DFT results

Compound & Space group & Functional & Formation energy [eV per atom] & experiment \\
\hline
Ti5GeC2N2 & R-3m, No. 166 & r2SCAN & -1.32 & - \\
Na4YSb3Te8 & P4332, No. 212 & r2SCAN & -0.79 & - \\
BaPd7ClF15 & R3, No. 146 & r2SCAN0 & -1.90 & - \\
FeCo3Pt2 & P4/mmm & r2SCAN & -0.14 & - \\
Sr10Co4N9 & P4/n, No. 85 & r2SCAN & -0.63 & - \\
Cs23AlTh12Se36 & Cm & HSEsol & -1.70 & - \\
Li5GeS2 & P-3m1, No. 164 & r2SCAN+rVV10 & -1.19 & - \\
CsPt2Te3 & P-3m1, No. 164 & r2SCAN+rVV10 & -0.67 & - \\
Sr2Ca3V3O13 & P1, No. 1 & r2SCAN+rVV10 & -3.08 & - \\
Co2Pd3 & I4/mmm, No. 139 & r2SCAN & 0.01 & - \\
elemental rhodium (Rh) & P-62m, No. 189 & r2SCAN & 0.08 & - \\
magnesium wolframate (MgWO4) & P-43m, No. 215 & HSE06 & -2.33 & MgWO4 (monoclinic, P2/c): formation enthalpy -1535 kJ/mol (298 K) \\
Li2PtSn & F-43m, No. 216 & r2SCAN+rVV10 & -0.67 & - \\
Ba11SrLu23AgO48 & P1, No. 1 & r2SCAN & -3.42 & - \\
LaNb3O9 & P-3c1, No. 165 & r2SCAN & -3.09 & - \\
Tl2Ga2Se3S & Fmm2, No. 42 & r2SCAN & -0.69 & - \\
MgZr3N4 & Pm-3m, No. 221 & r2SCAN & -1.81 & - \\
Ca5Y2O7 & I4/mmm, No. 139 & r2SCAN & -3.16 & - \\
hafnium monosilicide (HfSi) & I41/amd, No. 141 & r2SCAN & -0.85 & HfSi (Pnma): formation enthalpy -142 kJ/mol (298 K) \\
Nb8O9N7 & P1, No. 1 & r2SCAN & -2.09 & - \\
perovskite CaCrO3 & - & r2SCAN+U & -2.64 & - \\
AgCd2AlS4 & I-42m & r2SCAN & -0.86 & - \\
LiMg31O32 & Pm-3m, No. 221 & r2SCAN & -2.91 & - \\
TaAsO4 & Pna21 & HSE06 & -2.17 & - \\